Within DFT (r2SCAN), HfZrTi2VN5 in Imm2 (remark: doubtful: it includes the strain energy of another functional's geometry) is found to have an energy relative to the composition-weighted average of Zr₂Ti₂VN₅ and Hf₂Ti₂VN₅ in their Imm2 forms of -1.184 meV atom⁻¹.